Computed values

MoNb2N3 (Cm) by r²SCAN → mean bond length between the Mo site and its 6 nearest neighbours 2.211 angstrom
MoSnPtS6 (Cm) by r2SCAN+rVV10 → mean bond length between the Mo site and its 6 nearest neighbours 2.443 angstrom
HfZr2MoN4 (P2/m) by r²SCAN → mean bond length between the Mo site and its 6 nearest neighbours 2.280 angstrom
Ta2VCo2Mo (C2/m) by r²SCAN → mean bond length between the Mo site and its 6 nearest neighbours 2.461 angstrom